DFT results

Ga solute at the Σ13 (320)/[001] symmetrical tilt grain boundary of fcc Cu, 1 solute atom per 0.69 nm² by r2SCAN (remark: not checked against measurements) => free-surface segregation energy from a substitutional site in bulk Cu (negative if bound) (solute at its most stable site on either fracture surface) -0.51 eV